Calculated properties

Ni(PF₃)₄(g) + SiCl₄(g) + 2 H₂(g) → NiSi(s) + 4 PF₃(g) + 4 HCl(g) by r2SCAN+rVV10//rev-vdW-DF2 (remark: this method missed its lab check, putting depositions too far uphill) → Gibbs reaction energy at 200 °C, all gases at 1 bar each 1.47 eV, Gibbs reaction energy at 300 °C, all gases at 1 bar each 0.82 eV, Gibbs reaction energy at 400 °C, all gases at 1 bar each 0.19 eV
reaction 1/2 [RhCl(CO)2]2(g) + 1/2 [AlCl3]2(g) + 2 H2(g) → RhAl(s) + 2 CO(g) + 4 HCl(g) by r2SCAN+rVV10//rev-vdW-DF2 (remark: this method missed its lab check, putting depositions too far uphill) → Gibbs reaction energy at 400 °C, all gases at 1 bar each 0.34 eV